Calculated properties

rVV10 run on Br4MnPb (#10), nanosheet, 2 layers finished: ionization energy = 6.30 eV
HISS run on CdHg2Zn2Se5 (R3m), (11-20) surface, 8.4 Å film finished: electron affinity = 4.18 eV
DFT (r2SCAN) run on Sc4TiSb5 (I4/mmm), (100) surface, 8.1 Å film finished: surface energy = 1.06 J/m2
MACE-MPA-0 (machine-learned potential) run on TiNi2Cu (P4/mmm), (110) surface, 8.6 Å film finished: surface energy = 1.60 J/m2
DFT (r2SCAN) run on CuAlSe2 (P42/m) finished: lattice constant a = 5.857 Å, lattice constant c = 6.155 Å
DFT (LDA) run on Ta2VMo3 (P4/mmm), (101) surface, 9.0 Å film finished: work function = 3.61 eV
sX-LDA run on O11SrTa4 (#182), Zr substituting for Ta (Zr_Ta) (site 2 of 2), 1 in 8 (remark: doubtful) finished: calculated widest gap near the Fermi level = 2.280 eV
DFT (r2SCAN) run on CaPtSn (#189) finished: lattice constant a = 7.402 Å, lattice constant c = 4.186 Å, density = 8.876 g/cm³, mean distance to the nearest neighbour = 2.878 Å, shortest distance between two atoms = 2.801 Å
hybrid DFT (HSE06) run on Mn5Nb4Ta(110) (#123), 8.6 Å film finished: density of states within about 0.2 eV of the Fermi level = 0.583 states/eV per atom, spin polarisation near the Fermi level = -18.87 %, largest spin moment on one atom = 3.618 μB
DFT (r2SCAN) run on AgAlCd2S4 (#121) finished: volume = 23.3 Å³/atom
PBEsol+SOC run on TaCrB4 (P6/mmm) finished: density of states within about 0.4 eV of the Fermi level = 0.446 states/eV per atom, largest spin moment on one atom = 1.671 μB, largest orbital moment on one atom, in size = 0.011 μB
DFT-PBEsol run on MnNi2 (#141) (remark: without LO-TO splitting) finished: highest zone-center phonon frequency = 309 cm-1